Calculated properties

Within PBE, Ti (space group Fm-3m) is found to have a density of states within about 0.2 eV of the Fermi energy of 1.648 states/eV per atom and a mean Fermi speed of 3.542 10⁵ m/s.

bcc Fe (space group Im-3m) was studied in LDA, where its density of states within about 0.2 eV of the Fermi energy equals 1.028 states/eV per atom, its mean Fermi speed equals 4.065 10⁵ m/s, its spin polarization P close to the Fermi level equals 38.32 % and its maximum spin magnetic moment on a single atom equals 2.013 μB. Experiment gives it an ordered moment of 2.22 μB (bcc, for Fe, polarised neutron diffraction).

The (100) surface of MnP-type NiSi (space group Pnma) (10.4 Å film) was studied in PBEsol, where its density of states within about 0.2 eV of the Fermi energy equals 0.398 states/eV per atom.

Within PBE+D3(BJ), a (110) slab of beta-brass (CuZn) (12.4 Å thick) is found to have a density of states within about 0.2 eV of the Fermi energy of 0.280 states/eV per atom.

Within PBE, the Ni-Sn compound Ni3Sn4 (space group C2/m, monoclinic) is found to have a density of states within about 0.2 eV of the Fermi energy of 0.441 states/eV per atom.

Within LDA, MoNi4 (space group I4/m) is found to have a density of states within about 0.2 eV of the Fermi energy of 0.986 states/eV per atom.

an ordered Sn0.5Ge0.5(100) slab (space group Fmmm, orthorhombic) (11.0 Å thick) was studied in MS2 (remark: doubtful), where its density of states within about 0.2 eV of the Fermi energy equals 0.498 states/eV per atom.

A (10-10) slab of nickel cobalt sulfide (NiCoS2) (space group P-3m1, trigonal) (11.6 Å thick) was studied in PBE, where its density of states within about 0.2 eV of the Fermi energy equals 0.838 states/eV per atom.